First-principles data

We ran DD-RSH-CAM on Si on Se's site in Ge4SeS3 in P-1 (an ordered alloy) (remark: a further charge may be stable) and found that its minimum stable charge state is -2 e.
When the band of the bend of OH bonded to Ga and In (the highest in wavenumber of 3 such; one mode per cell) at the reacting site before the step O-H* + AlMe3 → O-AlMe2* + CH4 on amorphous InGaZnO4 with 6.9 OH per nm² (1.2 nm² cell) is calculated with r²SCAN+rVV10 (remark: such values missed their lab check in r2SCAN+rVV10; one small patch, and a learned potential made the glass), the harmonic frequency is 1052 1/cm and the harmonic frequency with H replaced by D is 778 1/cm.
We ran r²SCAN ΔSCF on r²SCAN+rVV10 geometries on an O atom (bonded to H and O) of intact adsorbed H2O2 on fluorinated monoclinic HfO2(-111), with 18.3 F per nm² (coverage 0.76 per nm²) (remark: not checked against measurements; the surface is metastable, as it has a lower form; a bond of the surface opens) and found that its initial-state O 1s binding-energy shift referenced to O with H and O neighbors in gas-phase H2O2 is 2.36 eV.
We ran RPBE at r²SCAN's lattice on the P_Si-F_O complex in ZrSiO4 in I41/amd, no. 141 (charge 0, Cs symmetry) and found that its average distance between the defect P atom and 3 neighboring O atoms is 1.596 angstrom and its shortest F–Zr bond length at the defect is 2.080 angstrom.